{"compound": "K3Ho3ZrSe8 (potassium holmium zirconium selenide)", "space_group": "R-3m, no. 166", "method": "r2SCAN+rVV10", "dNN(Zr–Se) [Å]": 2.73, "dNN(Ho–Se) [Å]": 2.83, "dNN(K–Se) [Å]": 3.25}
{"compound": "MnBr2", "space_group": "P-3m1", "method": "r2SCAN+U+rVV10", "Mn 3d electron count per atom (filled states)": 5.2, "DOS-weighted average of E − E_VBM over occupied Mn 3d states [eV]": -3.28, "Br 4p electron count per atom (filled states)": 5.6, "DOS-weighted average of E − E_VBM over occupied Br 4p states [eV]": -2.26}
{"compound": "RhPd7Pt4", "space_group": "P-3m1", "method": "DFT (r2SCAN)", "N(EF) [per eV per atom]": 1.57}
{"compound": "AgCa2SbO6", "space_group": "P2_1/m, no. 11", "method": "DFT (r2SCAN)", "EFG tensor eigenvalue Vzz for Ag [×10²¹ V/m²]": -6.68, "asymmetry parameter of the electric field gradient at Ag": 0.40, "EFG tensor eigenvalue Vzz for Sb [×10²¹ V/m²]": -16.3, "asymmetry parameter of the electric field gradient at Sb": 0.27, "magnitude of the Sb quadrupole coupling constant [MHz]": 213, "highest NQR transition frequency for Sb [MHz]": 63.1}
{"compound": "Sr2Ta5O9", "space_group": "P4/mmm", "method": "DFT (r2SCAN)", "L* (CIELAB colour)": 60, "CIELAB a*": 6, "b* value": -3, "chroma C*": 7}
{"compound": "NaPb2NpO6", "space_group": "P21/c", "method": "r2SCAN shifted to the HSE06 gap + spin-orbit coupling", "RI at 589 nm (22° from the c axis)": 2.38, "real part of the refractive index for E ∥ b at 589 nm": 2.42, "principal refractive index at 589 nm (11° from a)": 2.54}
{"compound": "Y13Sc3 intermetallic", "space_group": "Amm2, no. 38", "method": "DFT (r2SCAN)", "stiffness matrix element C44 [GPa]": 27.2, "stiffness matrix element C55 [GPa]": 26.7, "stiffness matrix element C66 [GPa]": 27.8}
{"compound": "NaPbPdF6 (sodium lead palladium fluoride)", "space_group": "P4_2nm, no. 102", "method": "DFT (r2SCAN)", "spin splitting between the valence band edges [eV]": 0.64, "spin splitting between the conduction band edges [eV]": 0.57}
{"compound": "Ti6CoSe2", "space_group": "P-62m", "method": "DFT (r2SCAN)", "formation energy [eV/atom]": -0.70}
{"compound": "AgHf4S8 (silver hafnium sulfide)", "space_group": "R-3m, no. 166", "method": "DFT (r2SCAN)", "Ag 4d electron count per atom (filled states)": 9.9, "centroid of the occupied Ag 4d PDOS (EF = 0) [eV]": -4.29, "Hf 5d electron count per atom (filled states)": 2.7, "S 3p electron count per atom (filled states)": 4.6, "centroid of the occupied S 3p PDOS (EF = 0) [eV]": -4.21}
{"compound": "Ba2Pt6InSi", "space_group": "C2/m", "method": "DFT (r2SCAN)", "N(EF) [per eV per atom]": 0.34}
{"compound": "ScMoGe (scandium molybdenum germanide)", "space_group": "P4/nmm, no. 129", "method": "DFT (r2SCAN)", "remark": "elastically unstable", "stiffness matrix element C11 [GPa]": 162, "stiffness matrix element C12 [GPa]": 183, "stiffness matrix element C13 [GPa]": 74.5, "stiffness matrix element C33 [GPa]": 263, "stiffness matrix element C44 [GPa]": 76.0, "stiffness matrix element C66 [GPa]": 129}
{"compound": "K2Mn3Br8", "space_group": "C2/m", "method": "hybrid DFT (HSE06)", "calculated min. direct gap [eV]": 4.64}
{"compound": "Fe6CoSi", "space_group": "P4/mmm", "method": "DFT (r2SCAN)", "d(log moment)/d(log volume)": 0.61, "hydrostatic bulk modulus [GPa]": 184}
{"compound": "RbTl2Sn2Cl7 (rubidium thallium tin chloride)", "space_group": "Imm2, no. 44", "method": "r2SCAN + spin-orbit coupling", "valence-band spin-splitting energy [meV]": 32, "spin-orbit-induced spin splitting in the conduction band [meV]": 67}
{"compound": "Ga4HgAs4S", "space_group": "R3m, no. 160", "method": "DFT (r2SCAN)", "linear pressure coefficient of Eg [meV/GPa]": 87.6, "calculated band-gap deformation potential dE_g/d ln V [eV]": -6.07, "calculated slope of the minimum direct gap vs. ln(V/V0) [eV]": -6.07, "hydrostatic bulk modulus [GPa]": 69.3}
{"compound": "Hf2AuAl3 intermetallic", "space_group": "R-3m, no. 166", "method": "DFT (r2SCAN)", "d(log moment)/d(log volume)": 0.99, "hydrostatic bulk modulus [GPa]": 141}
{"compound": "Zn2TeSe", "space_group": "P-4m2, no. 115", "measured": "ZnSe0.5Te0.5 (alloy, F-43m): band gap 2.12 eV", "method": "DFT (r2SCAN)", "r²SCAN bandgap excluding SOC [eV]": 1.51}
{"compound": "C5H9N9", "space_group": "P21/m", "method": "r2SCAN+rVV10 shifted to the HSE06 gap", "principal refractive index at 589 nm (24° from a)": 1.52, "real part of the refractive index for E ∥ b at 589 nm": 1.87, "RI at 589 nm (28° from the c axis)": 1.88}
{"compound": "Rb2AgLuI6 (rubidium silver lutetium iodide)", "space_group": "Fm-3m, no. 225", "method": "r2SCAN+rVV10", "formation energy relative to the convex hull [meV per atom]": 48, "cohesive energy Ec [eV/atom]": 3.14, "density ρ [g/cm3]": 4.87, "formation energy per atom including spin-orbit coupling [eV/atom]": -1.308}
{"compound": "CaNi2Ga3 intermetallic", "space_group": "Cmcm, no. 63", "method": "DFT (r2SCAN)", "modulus of rigidity [GPa]": 45.6, "Young's modulus [GPa]": 118, "Poisson's ratio": 0.30, "density ρ [g/cm3]": 6.28, "hydrostatic bulk modulus [GPa]": 93.0, "universal anisotropy": 0.58}
{"compound": "La2CuSn intermetallic", "space_group": "P2_1/m, no. 11", "method": "DFT (r2SCAN)", "d(log moment)/d(log volume)": 0.60, "hydrostatic bulk modulus [GPa]": 52.0}
{"compound": "Sc4C2P", "space_group": "Cmcm, no. 63", "method": "DFT (r2SCAN)", "highest spin moment in any atom-centred sphere [μ_B]": 0.15}
{"compound": "Sc2RuAg intermetallic", "space_group": "P4/mmm, no. 123", "method": "DFT (r2SCAN)", "N(EF) [per eV per atom]": 0.49}
{"compound": "Li2NiCl4 (lithium nickel chloride)", "space_group": "Cmmm, no. 65", "method": "r2SCAN+U", "dNN(Ni–Cl) [Å]": 2.42, "dNN(Li–Cl) [Å]": 2.54}
{"compound": "Ni5Pd2Pt5 intermetallic", "space_group": "C2/m, no. 12", "method": "DFT (r2SCAN)", "Pd local moment [μ_B]": 0.28}
{"compound": "Ag2Mn2FeP3O12", "space_group": "C2, no. 5", "method": "hybrid DFT (HSE06)", "calculated min. direct gap [eV]": 1.89}
{"compound": "Ca2O2F2", "space_group": "C2/m, no. 12", "method": "DFT (r2SCAN)", "me* at 9° from [10−1] [m_e]": 0.99, "effective electron mass in the b direction [m_e]": 1.1, "me* at 8° from [101] [m_e]": 7.3}
{"compound": "Mg2IrIn3 intermetallic", "space_group": "P6_3/mmc, no. 194", "method": "DFT (r2SCAN)", "formation energy [eV/atom]": -0.10}
{"compound": "C2H18N18", "space_group": "P-1, no. 2", "method": "r2SCAN+rVV10", "Bader partial charge averaged over C sites [e]": 1.46, "Bader partial charge averaged over H sites [e]": 0.45, "Bader partial charge averaged over N sites [e]": -0.61}
{"compound": "Ag3SnP7 (silver tin phosphide)", "space_group": "P2_1/m, no. 11", "method": "DFT (r2SCAN)", "stiffness matrix element C44 [GPa]": 30.8, "stiffness matrix element C55 [GPa]": 28.1, "stiffness matrix element C66 [GPa]": 45.7, "stiffness matrix element C15 [GPa]": 13.1, "stiffness matrix element C25 [GPa]": -10.8, "stiffness matrix element C35 [GPa]": 2.9}
{"compound": "CsTiI3", "space_group": "C2/c", "method": "r2SCAN+U+rVV10", "stiffness matrix element C11 [GPa]": 30.5, "stiffness matrix element C12 [GPa]": 10.6, "stiffness matrix element C13 [GPa]": 7.1, "stiffness matrix element C22 [GPa]": 30.5, "stiffness matrix element C23 [GPa]": 6.8, "stiffness matrix element C33 [GPa]": 30.9}